At the DFT-r2SCAN level, a single O atom inserted into amorphous Al60Ti40 (in one cell, at the highest saddle of the easiest endless path, with nearby atoms Al 1.83, Al 1.86, Ti 1.96, Ti 2.47 Å away) (remark: a learned potential made the glass) shows an imaginary vibrational frequency of O in the fixed host (lowest of three modes) of 100 cm⁻¹, a frequency of the second-lowest of the three oxygen vibrational modes with the host held fixed of 423 cm^-1 and a highest of the three O vibrational frequencies with host atoms fixed of 587 cm^-1.
According to DFT-r2SCAN, an extra O atom in amorphous W2C (in one cell, at the highest saddle of the easiest endless path, with nearby atoms W 1.95, W 1.99, W 2.07, W 2.38, W 2.47 Å away) (remark: a learned potential made the glass) has an imaginary vibrational frequency of O in the fixed host (lowest of three modes) of 217 cm⁻¹, a frequency of the second-lowest of the three oxygen vibrational modes with the host held fixed of 477 cm^-1 and a highest of the three O vibrational frequencies with host atoms fixed of 765 cm^-1.
According to DFT-r2SCAN, a single O atom inserted into amorphous W36Si14N50 (in one cell, at the highest saddle of the easiest endless path, with nearby atoms Si 1.64, Si 1.66, N 2.16 Å away) (remark: a learned potential made the glass) has an imaginary vibrational frequency of O in the fixed host (lowest of three modes) of 181 cm⁻¹, a frequency of the second-lowest of the three oxygen vibrational modes with the host held fixed of 502 cm^-1 and a highest of the three O vibrational frequencies with host atoms fixed of 965 cm^-1.